Computed values

## amorphous MoO3 with an OH density of 4.1 nm⁻², as a model of native Mo oxide, bis(ethylbenzene)molybdenum adsorbed, A = 1.46 nm² per cell
HSE06-D3(BJ)//r2SCAN+rVV10 results
remark: not checked against measurements; one patch of a glass that a learned potential made
molecular ΔE_ads (negative for binding): -2.53 eV

## amorphous SiO2 with 4.1×10¹⁴ OH/cm², MoO2Cl2 adsorbed on a full inhibitor layer of (dimethylamino)dimethyl(octyl)silane (bound by SiMe2(nOct)(NMe2) + H* → SiC10H23* + C2H7N; 2.8 per nm²), less one molecule per cell,, A = 1.45 nm² per cell
HSE06-D3(BJ)//r2SCAN+rVV10 results
remark: not checked against measurements; one patch of a glass that a learned potential made; the reference layer relaxed to a lower form; the slab has a lower form
molecular ΔE_ads (negative for binding): -0.77 eV

## clean TiN(100) surface, MoCl5 adsorbed on a full inhibitor layer of phenylphosphonic acid (bound by PhPO3H2 → PC6H6O3* + ½ H2; 4.5 per nm²), A = 1.78 nm² per cell
optB88-vdW//r2SCAN+rVV10 results
remark: not checked against measurements; the adsorbed precursor is ionized, so this holds only at about one per cell
molecular ΔE_ads (negative for binding): -1.75 eV

## bare W(110) surface, MoCl5 adsorbed on a full inhibitor layer of phenol (bound by phenol → C6H5O* + ½ H2; 2.7 per nm²), A = 1.48 nm² per cell
r2SCAN+rVV10 results
remark: not checked against measurements
molecular ΔE_ads (negative for binding): -2.15 eV

## bare Ru(0001) surface, RuO4 adsorbed on a full inhibitor layer of benzaldehyde (bound by benzaldehyde → C7H5O* + ½ H2; 2.5 per nm²), A = 1.57 nm² per cell
optB88-vdW//r2SCAN+rVV10 results
remark: not checked against measurements
molecular ΔE_ads (negative for binding): -1.60 eV

## unpassivated a-HfO2 slab without adsorbates, HfCl4 adsorbed on a full inhibitor layer of aniline (bound by aniline → C6H6N* + H*; 1.7 per nm²), A = 1.19 nm² per cell
HSE06-D3(BJ)//r2SCAN+rVV10 results
remark: not checked against measurements; one patch of a glass that a learned potential made
molecular ΔE_ads (negative for binding): -2.65 eV

## bare Cu(111) surface, HfCl4 adsorbed on a full inhibitor layer of p-toluidine (bound by toluidine → C7H8N* + ½ H2; 4.0 per nm²), A = 1.48 nm² per cell
optB88-vdW//r2SCAN+rVV10 results
remark: not checked against measurements
molecular ΔE_ads (negative for binding): -0.47 eV

## bare (001) face of TiSi2 in the C54 structure (Strukturbericht notation), (benzene)(1,3-cyclohexadiene)ruthenium adsorbed, A = 1.57 nm² per cell
rev-vdW-DF2//r2SCAN+rVV10 results
remark: not checked against measurements; the adsorbed molecule has a nearly broken bond; the slab has a lower form
molecular ΔE_ads (negative for binding): -2.97 eV

## amorphous Si3N4 surface with 4.3 NH2 nm⁻² and 4.3 NH nm⁻², Si(NCO)4 adsorbed, A = 1.16 nm² per cell
HSE06-D3(BJ)//r2SCAN+rVV10 results
remark: not checked against measurements; one patch of a glass that a learned potential made; the slab has a lower form
molecular ΔE_ads (negative for binding): -1.08 eV

## Si(100)-(2×1), with one H on each dimer atom, H2 adsorbed on a full inhibitor layer of butylphosphonic acid (bound by BuPO3H2 + H* → PC4H10O3* + H2; 5.1 per nm²), 1.18 nm² cell
rev-vdW-DF2//r2SCAN+rVV10 results
remark: r2SCAN+rVV10 missed its lab check on layers' densities and losses
molecular ΔE_ads (negative for binding): -0.06 eV

## bare Co(0001) surface, MoCl5 adsorbed on a full inhibitor layer of butanethiol (bound by BuSH → C4H9S* + ½ H2; 6.1 per nm²), A = 1.47 nm² per cell
rev-vdW-DF2//r2SCAN+rVV10 results
remark: not checked against measurements; the adsorbed precursor is ionized, so this holds only at about one per cell
molecular ΔE_ads (negative for binding): -1.01 eV

## clean CoSi2(111) terminated by a Si-Co-Si trilayer, tetrakis(dimethylamido)hafnium adsorbed on a full inhibitor layer of aniline (bound by aniline → C6H6N* + H*; 3.6 per nm²), less one molecule per cell,, A = 1.10 nm² per cell
optB88-vdW//r2SCAN+rVV10 results
remark: not checked against measurements
molecular ΔE_ads (negative for binding): -1.21 eV